Simulation summary

| Compound | Symmetry | Case | Theory | Result |
|---|---|---|---|---|
| Ba3Ga2Al3 | P63/mmc | La substituting for Ba (14-fold site), 1 in 12 | DFT-r2SCAN | lattice constant a 5.884 Å; lattice constant c 14.77 Å; mean distance from the doped site to its 14 nearest neighbours 3.538 Å; change in volume per atom -1.782 % |
| Mo2SSe2Te | - | sheet | DFT-r2SCAN | lattice constant a 3.342 Å; lattice constant b 5.770 Å; height between the outermost atoms 3.578 Å |
| thallium copper hafnium selenide (Tl₂Cu₂HfSe₄) | C2/m, #12 | - | DFT-r2SCAN | lattice constant a 14.38 Å; lattice constant b 3.907 Å; lattice constant c 7.969 Å |
| intermetallic BaMgCu | P4/nmm, #129 | - | DFT-r2SCAN | lattice constant a 4.360 Å; lattice constant c 9.575 Å |
| intermetallic Ru₄FeAl₃ | P4/mmm, #123 | Mn_Fe defect, 1 in 4 | DFT-PBEsol | lattice constant a 4.177 Å; lattice constant c 5.939 Å; mean distance from the doped site to its 8 nearest neighbours 2.558 Å; change in volume per atom 0.071 % |
| lanthanum oxide (La₄O) | Pm-3m, #221 | F_O defect, 25% F | DFT-r2SCAN | lattice constant a 5.228 Å; mean distance from the doped site to its 6 nearest neighbours 2.732 Å; change in volume per atom 1.507 % |
| ordered Sn₀.₁₈₇₅Ge₀.₈₁₂₅ | Cm, #8 | - | DFT-r2SCAN | lattice constant a 14.34 Å; lattice constant b 8.283 Å; lattice constant c 7.166 Å |
| intermetallic YPd₅Ga | P4/mmm, #123 | - | DFT-r2SCAN | lattice constant a 4.077 Å; lattice constant c 7.094 Å |
| barium tungsten oxide (BaWO₄) | C2/c, #15 | As_W defect, 1 in 4 | DFT-HSE06 | lattice constant a 5.619 Å; lattice constant c 12.80 Å; mean distance from the doped site to its 4 nearest neighbours 1.687 Å; change in volume per atom -0.756 % |
| intermetallic TiAlIr₂Co₄ | Pmm2, #25 | - | DFT-PBEsol | lattice constant a 3.657 Å; lattice constant b 3.703 Å; lattice constant c 7.072 Å; density 12.05 g/cm³; mean distance to the nearest neighbour 2.492 Å; mean distance from Al to its 12 nearest neighbours 2.530 Å |
| ordered In₀.₁₂₅Ga₀.₂₅Al₀.₆₂₅As | Cm, #8 | - | DFT-r2SCAN | lattice constant a 26.54 Å; lattice constant b 4.051 Å; lattice constant c 7.021 Å |
| Ti3GaC | Cmcm | - | DFT-r2SCAN | lattice constant a 3.133 Å; lattice constant b 10.67 Å; lattice constant c 8.402 Å; density 5.327 g/cm³; mean distance to the nearest neighbour 2.231 Å; mean distance from Ti to its 2 nearest neighbours 2.118 Å |
| intermetallic NbPtCu | P-6m2, #187 | - | DFT-r2SCAN | lattice constant a 4.345 Å; lattice constant c 2.722 Å; density 13.12 g/cm³; mean distance to the nearest neighbour 2.580 Å; shortest distance between two atoms 2.508 Å |
| Cu₂GeTe₃ | Cc, #9 | Ga_Ge defect, 1 in 6 | DFT-r2SCAN | lattice constant a 7.311 Å; lattice constant b 12.68 Å; lattice constant c 7.336 Å; mean distance from the doped site to its 4 nearest neighbours 2.645 Å; change in volume per atom -0.401 % |
| Mo₂S₃Se₃Ti | Cm, #8 | - | r2SCAN+D3(BJ) | lattice constant a 12.70 Å; lattice constant b 3.280 Å; lattice constant c 9.841 Å; density 5.414 g/cm³; mean distance to the nearest neighbour 2.448 Å; β of the conventional cell 121.0 ° |
| ordered CoNiGe₀.₅Si₁.₅ | Fmm2, #42 | - | DFT-PBEsol | lattice constant a 5.841 Å; lattice constant b 6.642 Å; lattice constant c 9.449 Å; density 7.106 g/cm³; mean distance to the nearest neighbour 2.342 Å; shortest distance between two atoms 2.326 Å |
| yttrium aluminum oxide (Y₆Al₂O) | Fm-3m, #225 | Ge_Al defect, 25% Ge | DFT-r2SCAN | lattice constant a 9.531 Å; mean distance from the doped site to its 12 nearest neighbours 3.360 Å; change in volume per atom -1.077 % |
| magnesium cadmium mercury telluride (MgCd₄HgTe₆) | Cm, #8 | P_Te defect (site 1 of 6), 1 in 18 | DFT-r2SCAN | lattice constant a 15.24 Å; lattice constant b 4.584 Å; lattice constant c 13.07 Å; mean distance from the doped site to its 4 nearest neighbours 2.504 Å; change in volume per atom -1.926 % |
| cesium copper arsenide (Cs₅CuAs₂) | R-3m, #166 | K_Cs defect (14-fold site), 1 in 20 | DFT-HSE06 | lattice constant a 6.247 Å; lattice constant c 28.09 Å; mean distance from the doped site to its 14 nearest neighbours 4.032 Å; change in volume per atom -0.606 % |
| VN | I41md | - | DFT-r2SCAN | lattice constant a 2.672 Å; lattice constant c 9.496 Å |
| CNNbTa | P3m1, #156 | - | DFT-r2SCAN | lattice constant a 3.025 Å; lattice constant c 16.46 Å |
| ordered SnS₁.₅Se₀.₂₅Te₀.₂₅ | P3m1, #156 | Sb_Sn defect (site 4 of 4), 1 in 16 | r2SCAN+D3(BJ) | lattice constant a 3.734 Å; lattice constant c 24.35 Å; mean distance from the doped site to its 6 nearest neighbours 2.660 Å; change in volume per atom 0.299 % |
| intermetallic Ti₃CrPt₁₂ | P4/mmm, #123 | Hf_Ti defect (site 2 of 2), 1 in 6 | DFT-PBEsol | lattice constant a 3.904 Å; lattice constant c 15.61 Å; mean distance from the doped site to its 12 nearest neighbours 2.782 Å; change in volume per atom 0.908 % |
| Ti2VO6 | Pnnm | - | DFT-HSE06 | lattice constant a 4.670 Å; lattice constant b 4.943 Å; lattice constant c 8.356 Å; density 4.179 g/cm³; mean distance to the nearest neighbour 1.844 Å; shortest distance between two atoms 1.798 Å |